Relaxed structures from a DFT study of Ga at the Σ11 (113)[1-10] symmetric tilt grain boundary in fcc Al

They can include metastable forms and reference structures, such as a clean host or a free molecule. Learned potentials proposed many of the starting structures, and made any amorphous part.

A periodic cell (153 Al and 1 Ga atoms), relaxed in r2SCAN with the first 21 atoms held:
154
Lattice="9.8863 4.6841 0 0 9.3683 0 0 0 26.8784" pbc="T T T"
Al 2.118 2.366 0
Al 4.943 2.366 0
Al 0.706 7.05 0
Al 3.531 7.05 0
Al 6.355 7.05 0
Al 9.18 7.05 0
Al 7.768 11.734 0
Al 2.118 4.904 1.335
Al 4.943 4.904 1.335
Al 7.768 4.904 1.335
Al 0.706 9.588 1.335
Al 3.531 9.588 1.335
Al 6.355 9.588 1.335
Al 9.18 9.588 1.335
Al 2.118 4.904 25.543
Al 4.943 4.904 25.543
Al 7.768 4.904 25.543
Al 0.706 9.588 25.543
Al 3.531 9.588 25.543
Al 6.355 9.588 25.543
Al 9.18 9.588 25.543
Al 0.707 2.77 2.466
Al 3.531 2.77 2.466
Al 2.119 7.454 2.467
Al 4.944 7.454 2.467
Al 7.769 7.454 2.466
Al 6.356 12.139 2.466
Al 9.181 12.138 2.466
Al 0.705 5.33 3.717
Al 3.53 5.33 3.717
Al 6.355 5.33 3.716
Al 9.18 5.33 3.717
Al 2.118 10.014 3.716
Al 4.942 10.014 3.717
Al 7.766 10.015 3.716
Al 2.119 3.196 4.897
Al 4.944 3.195 4.897
Al 0.707 7.881 4.899
Al 3.531 7.88 4.898
Al 6.356 7.88 4.898
Al 9.181 7.881 4.897
Al 7.768 12.564 4.897
Al 0.707 1.065 6.126
Al 2.119 5.749 6.126
Al 4.944 5.749 6.127
Al 7.769 5.75 6.126
Al 3.532 10.433 6.125
Al 6.356 10.433 6.126
Al 9.18 10.434 6.126
Al 0.704 3.617 7.312
Al 3.529 3.616 7.312
Al 6.354 3.617 7.311
Al 2.116 8.301 7.313
Al 4.941 8.3 7.314
Al 7.767 8.301 7.312
Al 9.178 12.985 7.312
Al 2.118 1.487 8.541
Al 0.703 6.17 8.539
Al 3.529 6.169 8.541
Al 6.356 6.169 8.539
Al 9.18 6.172 8.54
Al 4.941 10.855 8.541
Al 7.766 10.855 8.541
Al 2.114 4.037 9.717
Al 4.947 4.036 9.717
Al 7.768 4.037 9.723
Al 0.705 8.722 9.721
Al 3.53 8.721 9.723
Al 6.355 8.72 9.721
Al 9.178 8.721 9.723
Al 0.708 1.913 10.973
Al 3.531 1.912 10.975
Al 2.114 6.601 10.966
Al 4.948 6.601 10.967
Al 7.77 6.593 10.971
Al 6.354 11.281 10.973
Al 9.178 11.277 10.971
Al 0.7 4.458 12.107
Ga 3.527 4.476 12.103
Al 6.355 4.458 12.107
Al 9.179 4.457 12.105
Al 2.115 9.144 12.104
Al 4.94 9.145 12.104
Al 7.761 9.141 12.105
Al 2.125 2.295 13.442
Al 0.719 6.994 13.434
Al 3.543 7.024 13.437
Al 6.367 6.992 13.434
Al 9.189 6.993 13.436
Al 4.962 11.663 13.444
Al 7.784 11.677 13.437
Al 3.554 4.452 14.743
Al 0.729 4.452 14.77
Al 6.378 4.451 14.77
Al 9.2 4.455 14.771
Al 2.138 9.142 14.774
Al 4.97 9.142 14.774
Al 7.793 9.14 14.771
Al 0.719 1.907 15.906
Al 3.548 1.913 15.899
Al 2.138 6.588 15.892
Al 4.957 6.588 15.894
Al 7.781 6.592 15.902
Al 6.376 11.274 15.905
Al 9.2 11.276 15.901
Al 2.139 4.031 17.151
Al 4.958 4.032 17.151
Al 7.785 4.032 17.155
Al 0.724 8.714 17.155
Al 3.549 8.716 17.153
Al 6.374 8.715 17.155
Al 9.199 8.715 17.155
Al 2.134 1.484 18.334
Al 0.721 6.168 18.333
Al 3.545 6.167 18.33
Al 6.369 6.168 18.333
Al 9.194 6.168 18.335
Al 4.957 10.852 18.335
Al 7.783 10.852 18.335
Al 0.718 3.613 19.561
Al 3.542 3.613 19.561
Al 6.365 3.613 19.561
Al 2.129 8.296 19.561
Al 4.954 8.296 19.561
Al 7.778 8.297 19.562
Al 9.191 12.981 19.563
Al 2.129 5.745 20.749
Al 4.952 5.745 20.75
Al 7.777 5.745 20.75
Al 9.191 10.429 20.75
Al 0.716 1.06 20.75
Al 3.54 10.429 20.75
Al 6.365 10.429 20.75
Al 2.125 3.189 21.978
Al 4.95 3.189 21.977
Al 0.713 7.874 21.978
Al 3.537 7.874 21.977
Al 6.362 7.874 21.978
Al 9.186 7.873 21.978
Al 7.774 12.557 21.977
Al 0.709 5.326 23.157
Al 3.533 5.326 23.158
Al 6.358 5.326 23.157
Al 9.183 5.326 23.157
Al 2.122 10.01 23.158
Al 4.946 10.011 23.158
Al 7.771 10.01 23.158
Al 0.709 2.766 24.412
Al 3.534 2.766 24.412
Al 2.121 7.45 24.411
Al 4.946 7.451 24.411
Al 7.77 7.45 24.412
Al 6.359 12.134 24.412
Al 9.183 12.134 24.412

A periodic cell (153 Al and 1 Ga atoms), relaxed in r2SCAN with the first 21 atoms held:
154
Lattice="9.8863 4.6841 0 0 9.3683 0 0 0 26.8784" pbc="T T T"
Al 2.118 2.366 0
Al 4.943 2.366 0
Al 0.706 7.05 0
Al 3.531 7.05 0
Al 6.355 7.05 0
Al 9.18 7.05 0
Al 7.768 11.734 0
Al 2.118 4.904 1.335
Al 4.943 4.904 1.335
Al 7.768 4.904 1.335
Al 0.706 9.588 1.335
Al 3.531 9.588 1.335
Al 6.355 9.588 1.335
Al 9.18 9.588 1.335
Al 2.118 4.904 25.543
Al 4.943 4.904 25.543
Al 7.768 4.904 25.543
Al 0.706 9.588 25.543
Al 3.531 9.588 25.543
Al 6.355 9.588 25.543
Al 9.18 9.588 25.543
Al 0.706 2.769 2.465
Al 3.531 2.77 2.465
Al 2.118 7.453 2.466
Al 4.943 7.453 2.466
Al 7.768 7.454 2.466
Al 6.356 12.137 2.466
Al 9.181 12.138 2.466
Al 0.705 5.329 3.716
Al 3.529 5.329 3.716
Al 6.354 5.329 3.715
Al 9.178 5.328 3.715
Al 2.117 10.013 3.716
Al 4.941 10.013 3.716
Al 7.766 10.013 3.716
Al 2.118 3.193 4.897
Al 4.942 3.194 4.897
Al 0.705 7.878 4.896
Al 3.53 7.878 4.897
Al 6.354 7.878 4.896
Al 9.18 7.879 4.897
Al 7.766 12.562 4.896
Al 0.705 1.063 6.123
Al 2.118 5.746 6.125
Al 4.942 5.747 6.125
Al 7.766 5.748 6.123
Al 3.53 10.43 6.124
Al 6.355 10.431 6.124
Al 9.179 10.432 6.125
Al 0.702 3.613 7.312
Al 3.526 3.613 7.313
Al 6.352 3.615 7.311
Al 2.115 8.296 7.309
Al 4.939 8.297 7.309
Al 7.763 8.299 7.31
Al 9.176 12.982 7.309
Al 2.115 1.48 8.535
Al 0.703 6.165 8.539
Al 3.527 6.164 8.54
Al 6.352 6.168 8.538
Al 9.176 6.167 8.536
Al 4.941 10.851 8.537
Al 7.764 10.852 8.538
Al 2.114 4.029 9.727
Al 4.943 4.032 9.72
Al 7.766 4.035 9.72
Al 0.702 8.714 9.716
Al 3.527 8.714 9.717
Al 6.35 8.719 9.72
Al 9.172 8.718 9.719
Al 0.7 1.906 10.958
Al 3.533 1.905 10.958
Al 2.116 6.588 10.969
Al 4.941 6.593 10.97
Al 7.764 6.595 10.969
Al 6.354 11.279 10.969
Al 9.177 11.279 10.969
Al 0.69 4.463 12.101
Al 3.531 4.461 12.104
Al 6.353 4.46 12.103
Al 9.177 4.462 12.103
Al 2.111 9.128 12.095
Al 4.934 9.145 12.103
Al 7.756 9.144 12.102
Ga 2.129 2.281 13.434
Al 0.718 6.997 13.435
Al 3.54 6.996 13.435
Al 6.364 6.999 13.435
Al 9.188 7.001 13.434
Al 4.957 11.685 13.436
Al 7.782 11.684 13.434
Al 0.724 4.467 14.77
Al 3.563 4.467 14.772
Al 6.385 4.466 14.771
Al 9.208 4.466 14.769
Al 2.142 9.132 14.776
Al 4.963 9.151 14.77
Al 7.787 9.15 14.77
Al 0.719 1.914 15.911
Al 3.553 1.913 15.913
Al 2.136 6.596 15.903
Al 4.961 6.602 15.903
Al 7.785 6.603 15.902
Al 6.374 11.287 15.903
Al 9.198 11.286 15.903
Al 2.138 4.035 17.149
Al 4.966 4.04 17.157
Al 7.789 4.041 17.156
Al 0.726 8.72 17.16
Al 3.55 8.721 17.16
Al 6.373 8.726 17.155
Al 9.196 8.724 17.156
Al 2.134 1.488 18.338
Al 0.721 6.172 18.335
Al 3.546 6.172 18.334
Al 6.371 6.175 18.336
Al 9.194 6.175 18.337
Al 4.959 10.859 18.337
Al 7.783 10.859 18.336
Al 0.718 3.617 19.562
Al 3.542 3.617 19.561
Al 6.367 3.619 19.564
Al 2.13 8.3 19.566
Al 4.955 8.302 19.564
Al 7.779 8.303 19.563
Al 9.191 12.986 19.565
Al 0.717 1.064 20.752
Al 2.128 5.748 20.75
Al 4.954 5.749 20.751
Al 7.778 5.749 20.753
Al 3.542 10.432 20.752
Al 6.366 10.433 20.752
Al 9.191 10.433 20.752
Al 2.126 3.192 21.979
Al 4.95 3.193 21.979
Al 0.713 7.876 21.979
Al 3.538 7.876 21.98
Al 6.363 7.876 21.98
Al 9.187 7.877 21.979
Al 7.775 12.561 21.98
Al 0.71 5.328 23.158
Al 3.534 5.328 23.158
Al 6.359 5.328 23.159
Al 9.184 5.328 23.159
Al 2.122 10.012 23.159
Al 4.947 10.012 23.159
Al 7.771 10.012 23.158
Al 0.709 2.767 24.413
Al 3.534 2.767 24.413
Al 2.122 7.451 24.413
Al 4.946 7.451 24.412
Al 7.771 7.45 24.412
Al 6.359 12.135 24.413
Al 9.183 12.134 24.412

A periodic cell (153 Al and 1 Ga atoms), relaxed in r2SCAN with the first 21 atoms held:
154
Lattice="9.8863 4.6841 0 0 9.3683 0 0 0 26.8784" pbc="T T T"
Al 2.118 2.366 0
Al 4.943 2.366 0
Al 0.706 7.05 0
Al 3.531 7.05 0
Al 6.355 7.05 0
Al 9.18 7.05 0
Al 7.768 11.734 0
Al 2.118 4.904 1.335
Al 4.943 4.904 1.335
Al 7.768 4.904 1.335
Al 0.706 9.588 1.335
Al 3.531 9.588 1.335
Al 6.355 9.588 1.335
Al 9.18 9.588 1.335
Al 2.118 4.904 25.543
Al 4.943 4.904 25.543
Al 7.768 4.904 25.543
Al 0.706 9.588 25.543
Al 3.531 9.588 25.543
Al 6.355 9.588 25.543
Al 9.18 9.588 25.543
Al 0.707 2.769 2.466
Al 3.531 2.769 2.466
Al 2.12 7.453 2.465
Al 4.944 7.454 2.465
Al 7.769 7.454 2.466
Al 6.356 12.138 2.465
Al 9.181 12.137 2.465
Al 0.706 5.328 3.716
Al 3.53 5.329 3.716
Al 6.355 5.33 3.715
Al 9.179 5.329 3.715
Al 2.118 10.013 3.715
Al 4.942 10.013 3.715
Al 7.767 10.014 3.716
Al 2.119 3.194 4.897
Al 4.944 3.195 4.897
Al 0.707 7.877 4.894
Al 3.531 7.878 4.897
Al 6.355 7.879 4.897
Al 9.18 7.878 4.897
Al 7.768 12.562 4.896
Al 0.707 1.061 6.123
Al 2.119 5.745 6.126
Al 4.944 5.747 6.125
Al 7.768 5.748 6.124
Al 3.532 10.432 6.124
Al 6.356 10.432 6.124
Al 9.181 10.429 6.125
Al 0.704 3.61 7.314
Al 3.532 3.614 7.31
Al 6.356 3.617 7.311
Al 2.116 8.297 7.309
Al 4.939 8.3 7.311
Al 7.763 8.299 7.31
Al 9.178 12.981 7.308
Al 2.121 1.48 8.532
Al 0.705 6.167 8.538
Al 3.53 6.169 8.539
Al 6.352 6.169 8.539
Al 9.175 6.166 8.532
Al 4.944 10.853 8.539
Al 7.767 10.853 8.538
Al 2.124 4.038 9.717
Al 4.945 4.033 9.721
Al 7.769 4.036 9.722
Al 0.705 8.707 9.716
Al 3.528 8.719 9.723
Al 6.351 8.716 9.721
Al 9.173 8.721 9.715
Ga 0.707 1.907 10.981
Al 3.538 1.908 10.973
Al 2.117 6.59 10.971
Al 4.939 6.59 10.971
Al 7.76 6.591 10.971
Al 6.36 11.274 10.971
Al 9.182 11.274 10.969
Al 0.703 4.457 12.103
Al 3.525 4.452 12.105
Al 6.349 4.456 12.104
Al 9.171 4.452 12.105
Al 2.12 9.136 12.106
Al 4.944 9.14 12.105
Al 7.767 9.136 12.104
Al 0.718 6.996 13.435
Al 3.542 6.994 13.435
Al 6.364 6.994 13.436
Al 4.959 11.679 13.437
Al 7.781 11.677 13.435
Al 2.142 2.313 13.452
Al 9.181 6.997 13.45
Al 0.73 4.459 14.765
Al 3.558 4.463 14.773
Al 6.38 4.461 14.771
Al 9.204 4.463 14.769
Al 2.14 9.147 14.768
Al 4.964 9.146 14.771
Al 7.787 9.146 14.773
Al 0.723 1.914 15.905
Al 3.549 1.915 15.907
Al 2.134 6.598 15.901
Al 4.959 6.599 15.904
Al 7.782 6.598 15.907
Al 6.373 11.284 15.903
Al 9.197 11.282 15.902
Al 2.136 4.038 17.155
Al 4.962 4.038 17.157
Al 7.787 4.037 17.156
Al 0.724 8.721 17.155
Al 3.548 8.721 17.156
Al 6.373 8.722 17.157
Al 9.198 8.722 17.155
Al 2.133 1.489 18.336
Al 0.72 6.173 18.335
Al 3.545 6.173 18.336
Al 6.369 6.173 18.337
Al 9.194 6.173 18.337
Al 4.957 10.857 18.337
Al 7.782 10.857 18.336
Al 0.717 3.617 19.563
Al 3.542 3.617 19.563
Al 6.367 3.617 19.564
Al 2.129 8.301 19.564
Al 4.954 8.3 19.564
Al 7.779 8.301 19.563
Al 9.191 12.985 19.563
Al 0.716 1.064 20.752
Al 2.128 5.748 20.751
Al 4.953 5.748 20.752
Al 7.778 5.748 20.752
Al 3.541 10.432 20.752
Al 6.366 10.431 20.751
Al 9.19 10.432 20.751
Al 2.125 3.192 21.979
Al 4.95 3.192 21.979
Al 0.713 7.876 21.979
Al 3.537 7.876 21.979
Al 6.362 7.875 21.979
Al 9.187 7.876 21.979
Al 7.775 12.56 21.979
Al 0.71 5.328 23.158
Al 3.534 5.328 23.159
Al 6.359 5.328 23.158
Al 9.183 5.328 23.158
Al 2.122 10.012 23.159
Al 4.946 10.012 23.158
Al 7.771 10.012 23.159
Al 0.709 2.767 24.412
Al 3.534 2.767 24.412
Al 2.122 7.451 24.413
Al 4.946 7.451 24.412
Al 7.77 7.451 24.412
Al 6.359 12.135 24.412
Al 9.183 12.135 24.413

A periodic cell (153 Al and 1 Ga atoms), relaxed in r2SCAN with the first 21 atoms held:
154
Lattice="9.8863 4.6841 0 0 9.3683 0 0 0 26.8784" pbc="T T T"
Al 2.118 2.366 0
Al 4.943 2.366 0
Al 0.706 7.05 0
Al 3.531 7.05 0
Al 6.355 7.05 0
Al 9.18 7.05 0
Al 7.768 11.734 0
Al 2.118 4.904 1.335
Al 4.943 4.904 1.335
Al 7.768 4.904 1.335
Al 0.706 9.588 1.335
Al 3.531 9.588 1.335
Al 6.355 9.588 1.335
Al 9.18 9.588 1.335
Al 2.118 4.904 25.543
Al 4.943 4.904 25.543
Al 7.768 4.904 25.543
Al 0.706 9.588 25.543
Al 3.531 9.588 25.543
Al 6.355 9.588 25.543
Al 9.18 9.588 25.543
Al 0.707 2.77 2.465
Al 3.532 2.769 2.465
Al 2.12 7.453 2.467
Al 4.944 7.453 2.466
Al 7.769 7.454 2.464
Al 6.357 12.138 2.465
Al 9.181 12.139 2.466
Al 0.705 5.329 3.717
Al 3.531 5.329 3.717
Al 6.356 5.33 3.716
Al 9.18 5.329 3.715
Al 2.118 10.012 3.715
Al 4.943 10.013 3.716
Al 7.767 10.014 3.716
Al 2.119 3.193 4.895
Al 4.945 3.195 4.895
Al 0.707 7.878 4.898
Al 3.531 7.877 4.899
Al 6.356 7.879 4.897
Al 9.179 7.879 4.895
Al 7.768 12.564 4.897
Al 0.707 1.063 6.123
Al 2.119 5.746 6.128
Al 4.947 5.748 6.124
Al 7.771 5.75 6.125
Al 3.531 10.431 6.124
Al 6.354 10.434 6.125
Al 9.179 10.433 6.125
Al 0.699 3.614 7.301
Al 3.536 3.612 7.301
Al 6.357 3.616 7.311
Al 2.117 8.299 7.313
Al 4.941 8.3 7.312
Al 7.763 8.3 7.312
Al 9.179 12.986 7.312
Al 2.117 1.478 8.537
Al 0.699 6.175 8.535
Al 3.536 6.174 8.536
Al 6.357 6.167 8.54
Al 9.181 6.17 8.542
Al 4.939 10.854 8.542
Al 7.763 10.851 8.54
Ga 2.118 4.039 9.71
Al 4.952 4.031 9.723
Al 7.77 4.031 9.723
Al 0.707 8.717 9.723
Al 3.527 8.716 9.724
Al 6.351 8.716 9.723
Al 9.17 8.715 9.723
Al 0.7 1.901 10.975
Al 3.535 1.901 10.977
Al 2.118 6.6 10.98
Al 4.94 6.585 10.971
Al 7.764 6.589 10.973
Al 6.359 11.273 10.974
Al 9.183 11.271 10.97
Al 0.7 4.456 12.11
Al 3.526 4.454 12.11
Al 6.353 4.452 12.106
Al 9.176 4.454 12.105
Al 2.114 9.143 12.107
Al 4.939 9.137 12.106
Al 7.762 9.137 12.106
Al 2.131 2.317 13.432
Al 0.718 6.996 13.439
Al 3.543 6.995 13.439
Al 6.365 6.991 13.437
Al 9.19 6.995 13.439
Al 4.957 11.678 13.438
Al 7.782 11.676 13.437
Al 0.728 4.461 14.775
Al 3.555 4.46 14.775
Al 6.38 4.459 14.772
Al 9.204 4.459 14.772
Al 2.142 9.146 14.772
Al 4.967 9.143 14.771
Al 7.79 9.143 14.772
Al 0.723 1.913 15.902
Al 3.547 1.913 15.902
Al 2.135 6.597 15.904
Al 4.961 6.597 15.904
Al 7.785 6.597 15.903
Al 6.372 11.28 15.903
Al 9.196 11.281 15.904
Al 2.137 4.036 17.157
Al 4.962 4.036 17.156
Al 7.786 4.036 17.156
Al 0.725 8.721 17.157
Al 3.549 8.72 17.157
Al 6.374 8.72 17.156
Al 9.198 8.72 17.157
Al 2.132 1.488 18.336
Al 0.721 6.172 18.337
Al 3.545 6.172 18.336
Al 6.37 6.172 18.336
Al 9.195 6.172 18.335
Al 4.957 10.856 18.336
Al 7.782 10.856 18.336
Al 0.717 3.616 19.564
Al 3.542 3.616 19.564
Al 6.367 3.616 19.564
Al 2.13 8.3 19.564
Al 4.955 8.3 19.564
Al 7.779 8.3 19.564
Al 9.191 12.985 19.564
Al 0.716 1.064 20.752
Al 2.128 5.748 20.751
Al 4.954 5.747 20.751
Al 7.778 5.747 20.752
Al 3.541 10.431 20.752
Al 6.365 10.432 20.752
Al 9.19 10.431 20.751
Al 2.125 3.192 21.98
Al 4.95 3.191 21.98
Al 0.713 7.876 21.979
Al 3.537 7.875 21.979
Al 6.362 7.875 21.979
Al 9.187 7.876 21.979
Al 7.775 12.559 21.979
Al 0.709 5.327 23.158
Al 3.534 5.327 23.159
Al 6.359 5.327 23.159
Al 9.184 5.327 23.158
Al 2.122 10.012 23.159
Al 4.946 10.012 23.159
Al 7.771 10.011 23.159
Al 0.709 2.767 24.412
Al 3.534 2.767 24.413
Al 2.121 7.451 24.413
Al 4.946 7.451 24.413
Al 7.771 7.451 24.413
Al 6.358 12.135 24.412
Al 9.183 12.134 24.412

A periodic cell (154 Al and 1 Ga atoms), relaxed in r2SCAN with the first 21 atoms held:
155
Lattice="9.8863 4.6841 0 0 9.3683 0 0 0 26.8784" pbc="T T T"
Al 2.118 2.366 0
Al 4.943 2.366 0
Al 0.706 7.05 0
Al 3.531 7.05 0
Al 6.355 7.05 0
Al 9.18 7.05 0
Al 7.768 11.734 0
Al 2.118 4.904 1.335
Al 4.943 4.904 1.335
Al 7.768 4.904 1.335
Al 0.706 9.588 1.335
Al 3.531 9.588 1.335
Al 6.355 9.588 1.335
Al 9.18 9.588 1.335
Al 2.118 4.904 25.543
Al 4.943 4.904 25.543
Al 7.768 4.904 25.543
Al 0.706 9.588 25.543
Al 3.531 9.588 25.543
Al 6.355 9.588 25.543
Al 9.18 9.588 25.543
Al 0.708 2.771 2.453
Al 3.529 2.77 2.453
Al 2.12 7.457 2.453
Al 4.944 7.455 2.454
Al 7.769 7.454 2.453
Al 6.356 12.139 2.454
Al 9.181 12.139 2.454
Al 0.706 5.332 3.7
Al 3.53 5.333 3.702
Al 6.356 5.331 3.701
Al 9.181 5.332 3.704
Al 2.118 10.017 3.703
Al 4.943 10.015 3.699
Al 7.769 10.018 3.701
Al 2.119 3.196 4.875
Al 4.939 3.196 4.871
Al 0.707 7.882 4.872
Al 3.533 7.882 4.873
Al 6.361 7.879 4.869
Al 9.182 7.881 4.873
Al 7.77 12.567 4.872
Al 0.709 1.071 6.102
Al 2.12 5.752 6.096
Al 4.947 5.752 6.096
Al 7.772 5.752 6.101
Al 3.532 10.436 6.098
Al 6.358 10.437 6.096
Al 9.182 10.435 6.098
Al 0.705 3.615 7.283
Al 3.526 3.616 7.28
Al 6.343 3.619 7.262
Al 2.117 8.301 7.273
Al 4.956 8.305 7.261
Al 7.774 8.301 7.28
Al 9.181 12.987 7.276
Al 2.12 1.486 8.512
Al 0.706 6.164 8.492
Al 3.533 6.167 8.491
Al 6.355 6.184 8.505
Al 9.178 6.172 8.512
Al 4.943 10.869 8.507
Al 7.765 10.853 8.492
Al 7.723 4.039 9.617
Al 3.575 8.724 9.613
Al 2.115 4.023 9.685
Al 4.929 4.052 9.683
Al 0.706 8.718 9.671
Al 6.371 8.736 9.684
Al 9.182 8.711 9.687
Al 0.702 1.894 10.949
Al 2.115 6.561 10.888
Al 4.952 6.642 10.93
Al 9.185 11.249 10.892
Al 6.349 11.325 10.932
Al 3.539 1.93 10.957
Al 7.763 6.616 10.956
Al 2.312 8.982 11.948
Al 8.992 4.308 11.956
Al 0.708 4.507 12.066
Al 3.565 4.545 12.06
Al 6.316 4.496 12.089
Al 4.986 9.178 12.089
Al 7.735 9.233 12.061
Ga 0.722 0.736 13.446
Al 2.281 2.658 13.439
Al 0.718 6.971 13.435
Al 3.567 6.996 13.432
Al 6.343 7.02 13.436
Al 9.045 7.34 13.425
Al 4.982 11.704 13.435
Al 7.756 11.679 13.433
Al 0.72 4.506 14.806
Al 3.575 4.549 14.813
Al 6.322 4.498 14.781
Al 5.007 9.181 14.782
Al 7.755 9.231 14.81
Al 8.992 4.3 14.921
Al 2.336 8.986 14.924
Al 0.719 1.899 15.926
Al 3.553 1.935 15.916
Al 4.96 6.648 15.943
Al 7.773 6.62 15.913
Al 6.363 11.33 15.941
Al 2.124 6.566 15.981
Al 9.196 11.25 15.983
Al 2.13 4.026 17.191
Al 4.94 4.055 17.193
Al 0.719 8.719 17.203
Al 6.383 8.74 17.192
Al 9.193 8.709 17.19
Al 7.734 4.043 17.263
Al 3.588 8.726 17.264
Al 2.13 1.489 18.362
Al 0.717 6.168 18.383
Al 3.544 6.171 18.383
Al 6.365 6.189 18.369
Al 9.188 6.174 18.361
Al 4.956 10.873 18.369
Al 7.773 10.856 18.382
Al 0.712 3.614 19.592
Al 3.533 3.619 19.594
Al 6.35 3.619 19.614
Al 2.124 8.302 19.599
Al 4.963 8.303 19.613
Al 7.78 8.303 19.595
Al 9.189 12.986 19.598
Al 0.714 1.068 20.773
Al 2.127 5.75 20.78
Al 4.952 5.75 20.78
Al 7.777 5.75 20.776
Al 3.538 10.434 20.776
Al 6.364 10.434 20.781
Al 9.187 10.434 20.778
Al 2.122 3.193 22.002
Al 4.942 3.191 22.005
Al 0.708 7.878 22.005
Al 3.535 7.878 22.004
Al 6.365 7.877 22.006
Al 9.185 7.877 22.002
Al 7.773 12.563 22.003
Al 0.709 5.33 23.174
Al 3.532 5.329 23.172
Al 6.359 5.33 23.173
Al 9.183 5.33 23.17
Al 2.12 10.016 23.17
Al 4.946 10.013 23.173
Al 7.771 10.014 23.175
Al 0.706 2.767 24.425
Al 3.532 2.768 24.424
Al 2.119 7.451 24.424
Al 4.946 7.452 24.423
Al 7.771 7.451 24.423
Al 6.356 12.135 24.423
Al 9.183 12.138 24.424

A periodic cell (154 Al and 1 Ga atoms), relaxed in r2SCAN with the first 21 atoms held:
155
Lattice="9.8863 4.6841 0 0 9.3683 0 0 0 26.8784" pbc="T T T"
Al 2.118 2.366 0
Al 4.943 2.366 0
Al 0.706 7.05 0
Al 3.531 7.05 0
Al 6.355 7.05 0
Al 9.18 7.05 0
Al 7.768 11.734 0
Al 2.118 4.904 1.335
Al 4.943 4.904 1.335
Al 7.768 4.904 1.335
Al 0.706 9.588 1.335
Al 3.531 9.588 1.335
Al 6.355 9.588 1.335
Al 9.18 9.588 1.335
Al 2.118 4.904 25.543
Al 4.943 4.904 25.543
Al 7.768 4.904 25.543
Al 0.706 9.588 25.543
Al 3.531 9.588 25.543
Al 6.355 9.588 25.543
Al 9.18 9.588 25.543
Al 0.711 2.771 2.454
Al 3.535 2.772 2.454
Al 2.123 7.455 2.452
Al 4.948 7.456 2.454
Al 7.769 7.456 2.452
Al 6.359 12.142 2.455
Al 9.183 12.14 2.455
Al 0.712 5.334 3.702
Al 3.537 5.335 3.705
Al 6.359 5.336 3.704
Al 9.184 5.333 3.699
Al 2.126 10.02 3.7
Al 4.949 10.018 3.7
Al 7.771 10.021 3.701
Al 2.13 3.203 4.872
Al 4.952 3.202 4.873
Al 0.72 7.883 4.868
Al 3.541 7.884 4.876
Al 6.363 7.883 4.876
Al 9.182 7.884 4.865
Al 7.777 12.572 4.874
Al 0.72 1.072 6.091
Al 2.133 5.756 6.104
Al 4.955 5.759 6.108
Al 7.779 5.758 6.098
Al 3.544 10.443 6.099
Al 6.368 10.444 6.097
Al 9.192 10.444 6.095
Al 0.696 3.625 7.246
Al 3.55 3.626 7.284
Al 6.364 3.627 7.283
Al 2.139 8.304 7.28
Al 4.953 8.304 7.287
Al 7.772 8.309 7.279
Al 9.206 12.995 7.258
Al 2.127 1.49 8.487
Al 0.718 6.196 8.51
Al 3.545 6.173 8.524
Al 6.378 6.177 8.512
Al 9.199 6.193 8.501
Al 4.959 10.864 8.491
Al 7.786 10.863 8.495
Al 2.066 4.05 9.576
Al 7.839 4.052 9.609
Al 4.971 4.055 9.719
Al 0.745 8.738 9.681
Al 3.551 8.709 9.686
Al 6.369 8.728 9.684
Al 9.175 8.747 9.684
Al 3.556 1.863 10.865
Al 0.719 1.966 10.929
Al 4.988 6.632 10.927
Al 7.813 6.623 10.95
Al 6.369 11.271 10.9
Al 9.197 11.33 10.938
Al 2.137 6.614 10.982
Ga 3.163 4.185 11.915
Al 6.69 4.312 11.987
Al 0.603 4.501 12.112
Al 9.305 4.494 12.096
Al 2.126 9.244 12.059
Al 4.965 9.233 12.082
Al 7.772 9.214 12.07
Al 4.828 5.339 13.261
Al 4.958 2.362 13.449
Al 0.71 7.014 13.446
Al 9.2 7.012 13.441
Al 6.482 7.274 13.446
Al 2.076 2.273 13.476
Al 3.42 7.402 13.464
Al 7.825 11.653 13.457
Al 0.66 4.482 14.8
Al 9.205 4.483 14.788
Al 2.068 9.225 14.829
Al 4.959 9.216 14.808
Al 7.794 9.207 14.813
Al 6.509 4.345 14.88
Al 3.334 4.292 14.962
Al 4.936 6.556 15.848
Al 2.109 6.61 15.917
Al 7.769 6.608 15.921
Al 0.689 1.948 15.964
Al 3.528 1.872 15.995
Al 6.36 11.269 15.974
Al 9.185 11.315 15.952
Al 4.944 4.029 17.209
Al 7.796 4.039 17.241
Al 0.709 8.729 17.199
Al 3.534 8.695 17.181
Al 6.346 8.701 17.18
Al 9.159 8.731 17.199
Al 2.064 4.03 17.28
Al 3.531 6.168 18.35
Al 6.346 6.172 18.348
Al 2.112 1.475 18.389
Al 0.701 6.182 18.374
Al 9.175 6.179 18.376
Al 4.944 10.844 18.383
Al 7.766 10.85 18.38
Al 0.685 3.612 19.622
Al 3.529 3.611 19.602
Al 6.352 3.614 19.598
Al 2.118 8.296 19.594
Al 4.936 8.293 19.589
Al 7.754 8.299 19.593
Al 9.182 12.982 19.608
Al 0.703 1.058 20.783
Al 2.121 5.745 20.775
Al 4.943 5.747 20.77
Al 7.761 5.747 20.773
Al 3.528 10.428 20.78
Al 6.355 10.431 20.781
Al 9.178 10.431 20.78
Al 2.115 3.19 22.004
Al 4.94 3.191 22.005
Al 0.707 7.872 22.004
Al 3.528 7.873 22
Al 6.349 7.874 22
Al 9.169 7.871 22.007
Al 7.765 12.56 22.003
Al 0.704 5.328 23.173
Al 3.529 5.328 23.171
Al 6.351 5.329 23.17
Al 9.177 5.326 23.172
Al 2.116 10.011 23.174
Al 4.94 10.012 23.174
Al 7.764 10.011 23.173
Al 0.703 2.765 24.424
Al 3.53 2.767 24.426
Al 2.117 7.45 24.422
Al 4.939 7.45 24.423
Al 7.764 7.45 24.423
Al 6.353 12.134 24.424
Al 9.18 12.135 24.423
